Q: What does HSE06 give for Sc2O2Se (I4/mmm)?
A: The theoretical VBM–CBM gap is 1.91 eV.

Q: What does HSE06 give for Y2TeO6 (P21/c)?
A: The theoretical VBM–CBM gap is 5.46 eV.

Task: estimate the HSE06 result for La4Bi3As (Cmmm).
Answer: theoretical VBM–CBM gap 0.00 eV

Task: estimate the HSE06 result for BaSbF7 (P21/c).
Answer: theoretical VBM–CBM gap 5.17 eV

Q: What does r2SCAN+rVV10 give for PbInS2Br (P21/m)?
A: The theoretical VBM–CBM gap is 1.76 eV.

Task: estimate the HSE06 result for LiTlOsBr6 (P-31c).
Answer: theoretical VBM–CBM gap 1.49 eV

Q: What does r2SCAN+rVV10 give for Rb2NaBP2 (C2/m)?
A: The theoretical VBM–CBM gap is 2.11 eV.

Q: What does r2SCAN give for Pb2B2S5 (P41212)?
A: The theoretical VBM–CBM gap is 1.99 eV.

Q: What does r2SCAN give for ordered TiNiRhGa0.5Al0.5 (P-4m2)?
A: The theoretical VBM–CBM gap is 0.00 eV.

Q: What does HSE06 give for Rb2NaLuBr6 (Fm-3m)?
A: The theoretical VBM–CBM gap is 5.41 eV.

Task: estimate the r2SCAN result for MgTi (Cmme).
Answer: theoretical VBM–CBM gap 0.00 eV

Task: estimate the HSE06 result for Sc2SeS2 (Immm).
Answer: theoretical VBM–CBM gap 2.12 eV

Task: estimate the r2SCAN result for Ag3Al2F9 (R-3c).
Answer: theoretical VBM–CBM gap 2.90 eV

Q: What does r2SCAN give for TmPd2Ge (Pnma) (remark: 4f levels left out)?
A: The theoretical VBM–CBM gap is 0.00 eV.

Q: What does HSE06 give for Rb2BeGeSe4 (Fddd)?
A: The theoretical VBM–CBM gap is 2.72 eV.

Task: estimate the HSE06 result for Zn2FeRh3O8 (R-3m).
Answer: theoretical VBM–CBM gap 2.63 eV